Calculated properties

hexagonal Co<sub>3</sub>ScGeC (P6/mmm)
functional: r2SCAN
number of electrons in occupied 4p states per Ge atom: 3.1
occupied Ge 4p band center relative to the Fermi level: -4.62 eV
number of electrons in occupied 2p states per C atom: 3.4
occupied C 2p band center relative to the Fermi level: -5.94 eV

hexagonal SnTiCo<sub>2</sub> (P6<sub>3</sub>/mmc)
functional: r2SCAN
resistivity–mean free path product along the worst axis: 52.0 ×10⁻¹⁶ Ω m²
current spin polarization: 100 %

orthorhombic AlRhCoY<sub>2</sub> (Imm2)
functional: r2SCAN
elastic shear modulus: 31.1 GPa
modulus of elasticity in tension: 84.0 GPa
Poisson ratio: 0.35
crystallographic density D<sub>x</sub>: 6.27 g cm⁻³
bulk modulus B: 91.8 GPa
A^U: 1.3

rhombohedral AcHBrCl (R3m)
functional: r2SCAN+rVV10
electron effective mass in the ab plane: 0.69 m₀
electron effective mass along the c axis: 1.3 m₀

tetragonal RhNi<sub>4</sub>Sc<sub>5</sub> (P4/mmm)
functional: r2SCAN
DOS(E<sub>F</sub>): 0.57 per eV per atom

hexagonal Co<sub>2</sub>K<sub>3</sub>H<sub>9</sub> (P6<sub>3</sub>/mmc)
functional: r2SCAN
number of electrons in occupied 3p states per K atom: 6.0
K 3p-band center vs. VBM (occupied states): -13.28 eV
number of electrons in occupied 3d states per Co atom: 7.9
Co 3d-band center vs. VBM (occupied states): -1.06 eV
number of electrons in occupied 1s states per H atom: 1.3
H 1s-band center vs. VBM (occupied states): -2.97 eV

monoclinic IrTiO<sub>4</sub> (Pc)
functional: r2SCAN
hydrostatic pressure coefficient of the energy gap: -3.2 meV/GPa
calculated V(dE_g/dV): 0.82 eV
calculated dE_g^dir/d ln V: 0.50 eV
volume scaling exponent of the magnetic moment: 0.79
bulk modulus B: 257 GPa

orthorhombic C<sub>2</sub>H<sub>2</sub>Cl<sub>4</sub> (P2<sub>1</sub>2<sub>1</sub>2<sub>1</sub>)
functional: r2SCAN+rVV10
number of electrons in occupied 2p states per C atom: 2.9
number of electrons in occupied 1s states per H atom: 0.7
H 1s-band center vs. VBM (occupied states): -5.47 eV
number of electrons in occupied 3p states per Cl atom: 5.1
Cl 3p-band center vs. VBM (occupied states): -1.71 eV